DFT results

We ran PBEsol + non-self-consistent spin-orbit coupling on rescaled r2SCAN geometries on a self-supporting film (orientation (100), thickness 1.22 nm) of PtAl (space group P213) (10 atomic layers, Al/Pt termination on both surfaces, each cut 0.92 Å above the next Al/Pt layer, ordered O adlayer on the top surface at 4.2 atoms/nm², T = 300 K, transport along the lower-conductance in-plane <100> direction) (remark: not checked against measurements) and found that its G_ball/W is 3.45 G₀/nm, its ballistic electrical conductance divided by cross-section area is 0.220 ×10¹⁵ S/m², its ballistic conductance per unit area relative to bulk is 1.11, its conductivity ratio σ/σ_bulk assuming equal, constant relaxation times is 0.882 and its ballistic conductance relative to the clean film along the same crystal direction is 0.769.
We ran PBEsol on rescaled r2SCAN geometries on a free-standing 1.13 nm thick (112) film of NbAs (space group I41md) (10 atomic layers, unlike faces with the top one Nb-terminated, with 3.2 O atoms/nm² adsorbed in an ordered layer on the top face, 300 K, current along [11-1]) (remark: not checked against measurements; functionals differ widely on its moments) and found that its conductance per unit width in the ballistic limit (Fermi energy shifted by -0.2 eV) is 1.22 G₀/nm, its conductance per unit width in the ballistic limit (Fermi energy shifted by -0.1 eV) is 2.25 G₀/nm, its conductance per unit width in the ballistic limit (Fermi energy shifted by +0.1 eV) is 2.18 G₀/nm and its conductance per unit width in the ballistic limit (Fermi energy shifted by +0.2 eV) is 2.77 G₀/nm.
We ran PBEsol on rescaled r2SCAN geometries on a free-standing 4.06 nm thick (110) film of ScAl (space group Pm-3m) (17 atomic layers, 300 K, current along [1-10]) (remark: not checked against measurements) and found that its conductance per unit width in the ballistic limit (Fermi energy shifted by -0.2 eV) is 19.2 G₀/nm, its conductance per unit width in the ballistic limit (Fermi energy shifted by -0.1 eV) is 18.4 G₀/nm, its conductance per unit width in the ballistic limit (Fermi energy shifted by +0.1 eV) is 18.5 G₀/nm and its conductance per unit width in the ballistic limit (Fermi energy shifted by +0.2 eV) is 20.5 G₀/nm.